Formula	Symmetry	System	Method	Remark	Result
AgPtCd2	P4/mmm, No. 123	lattice parameters set to Mg2PtAg values	DFT (r2SCAN)	-	N(E) within ~0.2 eV of EF 0.346 states/eV per atom; isotropically averaged Drude plasma energy 7.674 eV; in-plane Drude plasma frequency 7.359 eV; Drude plasma frequency for light polarized along c 8.268 eV; directionally averaged resistivity–mean free path product 9.721 10⁻¹⁶ Ω m²; ab-plane ρ × λ 9.851 10⁻¹⁶ Ω m²
VTi	Pm-3m, No. 221	-	DFT (r2SCAN)	not the ground state; doubtful	N(E) within ~0.2 eV of EF 2.177 states/eV per atom; average band velocity magnitude at EF 3.142 10⁵ m/s
Au5Cr	Cmmm, No. 65	lattice parameters set to WAu5 values	DFT (r2SCAN)	-	N(E) within ~0.2 eV of EF 0.314 states/eV per atom; spin polarization near the Fermi level 2.74 %; highest spin magnetic moment among all atomic sites 3.928 μ_B
AlTi3C	Pm-3m, No. 221	+2.25% strain applied along the [110] axis	hybrid DFT (HSE06)	-	N(E) within ~0.2 eV of EF 0.449 states/eV per atom; energy relative to the unstrained structure 5.727 meV atom⁻¹; σ_uniaxial (tensile > 0) 5.663 GPa
Fe2O5	C2/m, No. 12	lattice parameters set to Ru2O5 values	DFT (LDA)	-	N(E) within ~0.2 eV of EF 0.902 states/eV per atom; spin polarization near the Fermi level 27.78 %; highest spin magnetic moment among all atomic sites 1.678 μ_B
PtLa2CaN	P4/mmm, No. 123	-	rev-vdW-DF2	-	N(E) within ~0.2 eV of EF 0.859 states/eV per atom
InAu5	R32, No. 155	-	BEEF-vdW	-	N(E) within ~0.2 eV of EF 0.313 states/eV per atom
NaCl-type CdSe	-	under biaxial strain of -1.2% in the (110) plane	PBEsol+SOC	-	N(E) within ~0.2 eV of EF 0.309 states/eV per atom; average band velocity magnitude at EF 3.960 10⁵ m/s